First-principles data

Crystal  Space group  Method  ΔE_O* (MLFF energy and relaxation, not DFT-relaxed) [eV]
hexagonal CaY₂Cu₃Si₃ (0001)  P6̄m2, #187  learned potential, on a structure that it relaxed and DFT didn't  -1.63